At the PBEsol level, tetragonal UAsTe (P4/nmm, No. 129) (+4.5% biaxial strain in the (001) plane) shows an out-of-plane strain ε⊥ for the (001) orientation of -5.072 %.
At the PET-OMat-S (machine-learned potential) level, orthorhombic CuFe8Pt (Cmmm, No. 65) shows a mean atomic volume of 12 Å³ per atom.
At the LAK level, tetragonal SnSiP2 (I-42d, No. 122) shows a mean atomic volume of 23 Å³ per atom.
According to PBEsol, orthorhombic Ti4NiCu3 (Pmm2, No. 25) has a density of electronic states g(E) within roughly 0.2 eV on either side of the Fermi level of 0.605 states/eV per atom.
At the PBEsol level, tetragonal MoCo2Pt (I4/mmm, No. 139) (on the lattice of MoCo2Ni) shows a total magnetic moment per atom of 0.1 μ_B/atom.
At the PET-OMAD-S (machine-learned potential) level, rhombohedral In2Ga5P6Sb (R3m, No. 160) (+2.25% biaxial strain in the (0001) plane, other dimensions held) shows a ΔE vs. the undeformed cell of 11.03 meV/atom and an average in-plane stress (tensile positive) of 3.313 GPa.
At the LDA level, SrNiO3 (P63mc) (remark: doubtful: it includes the strain energy of another functional's geometry) shows a formation enthalpy of -2.0 eV atom⁻¹.
At the PBEsol level, trigonal Al3P2As (P3m1, No. 156) (at 4 GPa) shows a static εr of 11.
At the DD-RSH-CAM level, trigonal Ga2Al4P5As (P3m1, No. 156) shows a calculated band gap Eg of 2.1 eV.
At the r²SCAN level, hexagonal CSe2 (P6_3/mmc, No. 194) shows a power reflection coefficient at 589 nm of 41.33 %, a refractive index at 589 nm of 3.329, an imaginary refractive index (589 nm) of 1.989, a refractive index at 193 nm of 0.818 and an imaginary refractive index (193 nm) of 2.494.
According to r²SCAN, Ir3Cd7 (Im-3m) (-1.5% biaxial strain in the (111) plane, other dimensions held) has a density of electronic states g(E) within roughly 0.4 eV on either side of the Fermi level of 0.469 states/eV per atom, a ΔE vs. the undeformed cell of 6.670 meV/atom and an average in-plane stress (tensile positive) of -3.019 GPa.
According to PBEsol+SOC, rock-salt ScP (Fm-3m) has a density of electronic states g(E) within roughly 0.2 eV on either side of the Fermi level of 0.132 states/eV per atom.